We ran HSE06 on CdZnAl4O8 [R3m] and found that its maximum phonon frequency at Γ (simulation cell) is 849.6 cm⁻¹.